First-principles data

BaSrSb₂O₄Cl₂ [Amm2]; PBEsol0; theoretical energy band gap 4.69 eV
GeBi₂Te₄ [R3̄m], under uniaxial strain of -1.5% in the [0001] direction; DD-PBE0+SOC (remark: doubtful: the gap is so narrow that the bands may be crossed or inverted); theoretical energy band gap 0.08 eV; vs observed: unstrained GeBi2Te4 (trigonal, R-3m): band gap = 0.19 eV
Sn₂SiGe₂ [R3m], under 8 GPa; rev-vdW-DF2; theoretical energy band gap 0.00 eV
La₅YO₉ [P3m1]; DD-r2SCANH; theoretical energy band gap 6.11 eV
Ga7Al [P-6m2]; HISS+SOC; theoretical energy band gap 0.00 eV
ScAlN₂ [I4₁/amd], under 12 GPa; HSE06; theoretical energy band gap 2.03 eV
Ni2AgZn [Fm-3m], at 16 GPa; SCAN+rVV10; theoretical energy band gap 0.00 eV
V₅Al [Cmmm], under 20 GPa; HSE06; theoretical energy band gap 0.00 eV